[SevenNet-l3i5 (machine-learned potential)] CN2NbTa2 (Cm): formation energy = -0.80 eV/atom